First-principles data

* Gd2Cu2In (P4/mbm): r2SCAN meta-GGA C11 115 GPa, C12 51.6 GPa, C13 60.1 GPa, C33 100 GPa, C44 50.2 GPa, C66 42.8 GPa